Within r²SCAN, interstitially segregated O at the Σ3 (111)[1$\bar{1}$0] STGB in bcc Mo (one O atom per 0.17 nm² of boundary, pulled along its normal at 0 K with the lateral lattice held, 30-site bicrystal 4.5 Å across at its narrowest with boundaries 14 Å apart, strain counted from the clean bicrystal's length) (remark: not fully relaxed) is found to have a radius of the largest void, to the nearest nucleus (at 18% strain) of 2.6 Å and a largest lateral slip between neighbouring atoms (at 18% strain) of 1.7 Å.

A Ga atom (bonded to 5 O; 3.06 Å from the defect) at interstitial H (charge -1; as a hydroxyl; nearest metals Ga at 2.5 Å, Ga at 2.6 Å, Ga at 3.1 Å, Ga at 3.1 Å and Ga at 3.2 Å) in amorphous Ga2O3 was studied in r²SCAN (remark: not checked against measurements; a learned potential made the glass; metals trap two of the electrons; includes a lasting rearrangement of the glass; without the cell's charged background, about 0.2 eV higher per unit of positive charge; with the core hole its sign may differ), where its initial-state Ga 1s binding-energy shift (relative to its element's mean in the defect-free film) equals 0.16 eV and its initial-state Ga 1s binding-energy shift (relative to the same atom without the defect) equals -0.10 eV.

Within DD-PBE0 on HSE06 geometries, Ca on Ga's site next to interstitial F in wurtzite GaN in P63mc (charge -1, spin 1/2, about C1 symmetry, nucleus: N with 3 Ga at 1.89 to 2.04 Å and 1 Ca at 2.40 Å, with the most spin) is found to have an isotropic ¹⁴N hyperfine coupling a of 24.0 MHz, an axial ¹⁴N hyperfine coupling b (A∥ = a + 2b) of 36.4 MHz, a quadrupole coupling eQVzz/h of ¹⁴N of 4.13 MHz and a net spin on the atom (in its Voronoi cell) of 0.765 electrons.

An In atom (bonded to 6 O at 2.13 to 2.23 Å) in amorphous phase of In-Ga-Zn-O with 10:1:1 cation stoichiometry (defect-free, quenched sample 6) was studied in r2SCAN with semicore states (remark: such values missed their lab check, which had only other elements; a learned potential made the glass; the sign means little, as η is near 1), where its quadrupole coupling C_Q of ¹¹⁵In equals 95 MHz.

an O vacancy near the interface of amorphous La2O3 on amorphous SiO2 (0.1 Å into the amorphous SiO2 from interface 2, at a site bonded to 2 La + 1 Si) was studied in HSE (remark: one site in one model; a metastable level; a nearby site is lower; a lower state of another sort isn't counted; includes a wider rearrangement of the stack; not converged with the cell's size; this method missed its lab check), where its transition level above valence band of amorphous La2O3 (+2/+1) equals 3.69 eV, its transition level below conduction band of amorphous La2O3 (+2/+1) equals 1.04 eV, its transition level above valence band of amorphous SiO2 (+2/+1) equals 5.85 eV and its transition level below conduction band of amorphous SiO2 (+2/+1) equals 1.62 eV.

Within HSE, Al on Zr's site next to interstitial H in HfZrO4 in Pc (net spin 1 μB at charge -1 and 0 μB at charge -2, in a metastable form at charge -1) (remark: one charge is never the lowest (negative U); such barriers missed their lab check, and real ones can be far lower) is found to have a classical capture barrier from the configuration-coordinate curves (electron capture at charge -1) of 0.06 eV and a Marcus capture barrier (electron capture at charge -1) of 0.12 eV.

A Ga-on-In substitution in InAl$_{3}$As$_{4}$ in P$\bar{4}$3m, no. 215 (an ordered alloy, with the pure elements as reservoirs) was studied in rev-vdW-DF2 with HSE06 band edges (remark: not checked against measurements), where its formation energy with Fermi level in mid gap equals -0.40 eV and its most stable charge with Fermi level in mid gap equals 0.00 e.

N vacancy near the amorphous Al$_{2}$O$_{3}$/amorphous Si$_{3}$N$_{4}$ interface (1.8 Å into the amorphous Si3N4 from interface 2, at a site bonded to 3 Si) was studied in r²SCAN (remark: one site in one model; the glass itself may hold the carrier; the same calculation in HSE06 missed its lab check), where its transition level above valence band of amorphous Si3N4 (+3/+1) equals 0.29 eV.

the reaction CH$_{3}$NH$_{2}$* → CH$_{2}$NH$_{2}$* + H* on Al-terminated D023-ZrAl$_{3}$(110) was studied in RPBE//rev-vdW-DF2 (remark: not checked against measurements), where its reaction energy (each species adsorbed separately) equals 0.03 eV.

Within HSE06 on r2SCAN geometries, an H atom (of a hydroxyl; nearest O at 0.975 and 2.13 Å; its O has Zn at 1.99 Å (which has 4 O), Zn at 2.14 Å (5 O), In at 2.39 Å (6 O)) at interstitial H (charge -1; as a hydroxyl; nearest metals Zn at 2.4 Å, In at 2.5 Å, Zn at 2.6 Å, In at 2.7 Å and Zn at 2.7 Å) in amorphous indium zinc oxide with an atomic In:Zn ratio of 1:2 (remark: such values missed their lab check, which had only other elements; a learned potential made the glass; it may ionize in a larger cell; metals trap two of the electrons, and in HSE06 such forms are almost never as stable as charge +1) is found to have a quadrupole coupling C_Q of ²H of 0.271 MHz and a field-gradient asymmetry η of 0.04.

An O atom (bonded to 2 In and 2 Zn; 3.35 Å from the defect) at an O vacancy with one H 3.7 Å away (charge -1; as H on metal; the missing O was bonded to 1 In and 2 Zn; the metals nearest to the vacant site are Zn at 1.7 Å, In at 1.8 Å, Zn at 1.8 Å, Zn at 3.0 Å and In at 3.4 Å) in amorphous In-Zn oxide (In:Zn = 2:1) was studied in r²SCAN (remark: such values missed their lab check; a learned potential made the glass; it may ionize in a larger cell; metals trap two of the electrons, and in HSE06 such forms are almost never as stable as charge +1; the sign means little, as η is near 1), where its quadrupole coupling C_Q of ¹⁷O equals 2.33 MHz and its field-gradient asymmetry η equals 0.95.

Within r²SCAN, the Al site occupied by Ti in a stack of amorphous Al$_{2}$O$_{3}$ between two Mo(110) contacts with an extra 6.2 O per nm² (9.4 Å from the electrode's outer plane at interface 2, in the amorphous Al2O3, at a site bonded to 4 O, 8.9×10¹³ per cm²) (remark: one site in one model) is found to have a length of the Ti atom's shortest bond, to O of 1.780 Å.

The complex formed by a Mg-on-B substitution and a Si-on-B substitution in hexagonal BN (at the measured lattice, charge +1, spin 1/2, about C1 symmetry, nucleus: B with 3 N at 1.44 to 1.45 Å, 1.44 Å from the atom with the most spin) was studied in DD-PBE0 on HSE06 geometries, where its isotropic ¹¹B hyperfine coupling a equals -16.1 MHz, its axial ¹¹B hyperfine coupling b (A∥ = a + 2b) equals 5.13 MHz, its quadrupole coupling eQVzz/h of ¹¹B equals 3.67 MHz and its net spin on the atom (in its Voronoi cell) equals 0.006 electrons.

Within rev-vdW-DF2, an atomic Ti adsorbate on the Al termination of Al$_{3}$Ti(110) after preadsorption of Al(CH$_{3}$) to a surface density of 5.7 per nm² (1.4 nm² cell) (remark: the layer rearranges into a lower form than its reference; the search may have missed a lower arrangement of the layer) is found to have a net Bader charge on the adsorbate of 0.95 e, a work function change on adsorption of -0.30 eV and a highest harmonic wavenumber of the adsorbate of 238 cm-1.

Within HSE, the complex formed by Bi at a substitutional site and P at a substitutional site in diamond-cubic Ge in Fd$\bar{3}$m, no. 227 (in its lowest form at each charge) (remark: the pair may not be bound) is found to have a transition level above valence band (+2/0) of 0.25 eV, a pressure coefficient of the transition level's height above the valence band (+2/0) of -12 meV/GPa and a pressure coefficient of the transition level's depth below the conduction band (+2/0) of 63 meV/GPa.

The band of the Si-O stretch of OH bonded to Si (mixed with the motion of the slab's own bonds; 3 modes per cell) at the reacting site after the step Ga-O-H* + HfCl4 → Ga-O-HfCl3* + HCl (earlier: GaMe3 binds at O-H and loses Me as CH4, then H2O replaces the grafted group's Me with OH, releasing CH4 (twice)) on α-cristobalite SiO$_{2}$(101) surface with 4.9 single silanol groups per nm² (1.6 nm² cell) was studied in rev-vdW-DF2 (remark: the product may have lower forms), where its mean length of the stretching bonds equals 1.639 Å.

Within detailed balance with unit sticking on rev-vdW-DF2, Ni(acac)2 adsorbed on Al-terminated NiAl(100) (acac: acetylacetonate) (remark: this method missed its lab check on binding energies) is found to have a log10 of the desorption rate constant in s⁻¹ (200 °C) of -50.5, a log10 of the desorption rate constant in s⁻¹ (300 °C) of -38.0 and a log10 of the desorption rate constant in s⁻¹ (400 °C) of -29.2.

RuCl2(CO)3* dissociation to RuCl(CO)3* + Cl* on NH/Ru(0001) with 7.9 NH species/nm² (slab cell with a surface area of 1.02 nm²) was studied in harmonic transition-state theory on rev-vdW-DF2 (remark: this method missed its lab check on clean surfaces' barriers; the barrier may be too high, as the path starts above the reactants' lowest state; the layer rearranges into a higher form than its reference, and a lower one may exist; may be too fast, as any rise to the separated fragments isn't counted), where its log10 of the reaction probability per collision from the gas (300 °C, if the layer doesn't block it) equals 0.0.

Within HSE, an O vacancy with 2 N in place of 2 O beside it near the interface of orthorhombic Hf0.5Zr0.5O2(100) on amorphous SiO2 (0.3 Å into the orthorhombic Hf0.5Zr0.5O2 from interface 1) (remark: one site in one model) is found to have a net spin moment (charge state -1) of 1 μB and a largest Hirshfeld spin of one atom, on Zr (charge state -1) of 0.46 μB.

Within r²SCAN, Ca diffusing by the vacancy mechanism in WSi$_{2}$ in I4/mmm, no. 139 (on Si's site, paired with a vacancy of Si) (remark: this method missed its lab check; may not be converged with the cell's size) is found to have an activation energy of diffusion at a fixed vacancy concentration of 0.51 eV.

Within r²SCAN, an N vacancy near the interface of Si3N4 on the polar faces of Al0.25Ga0.75N (1.5 Å into the amorphous Si3N4 from interface 1, the metal face, (0001), of Al0.25Ga0.75N against Si3N4, at a site bonded to 1 Ga + 2 Si) (remark: one site in one model; a metastable level in HSE06; the defect moves or rebonds away from this site; not converged with the cell's size; the same calculation in HSE06 missed its lab check) is found to have a transition level above valence band of Al0.25Ga0.75N (+1/0) of 2.07 eV and a transition level above valence band of Al0.25Ga0.75N (0/-1) of 1.61 eV.

Within HSE06 on r2SCAN geometries, a Ga atom (bonded to 4 O; 3.07 Å from the defect) at interstitial H (charge -1; as a hydroxyl; nearest metals Ga at 2.4 Å, Ga at 2.4 Å, Ga at 2.7 Å, Zn at 2.8 Å and Ga at 3.1 Å) in amorphous Ga-Zn oxide (Ga:Zn = 2:1) (remark: such values missed their lab check; a learned potential made the glass; metals trap two of the electrons; includes a lasting rearrangement of the glass) is found to have a quadrupole coupling C_Q of ⁷¹Ga of -7.5 MHz.

Within rev-vdW-DF2, solid Os(C6H8)(C6H6) (C6H8 has SMILES C1=CCCC=C1) (molecular crystal, space group P212121, 4 formula units per primitive cell, hypothetical packing copied from the Ru analogue) is found to have a lowest optical phonon wavenumber at Γ of 27 cm-1.

Li interstitial at the (111) CTB in BP in F$\bar{4}$3m, no. 216 (a rotation twin, charge +1) was studied in r2SCAN (VASP), where its shortest Li-B distance (on the lowest site in the fault) equals 2.080 Å and its shortest Li-B distance (far from the fault) equals 2.016 Å.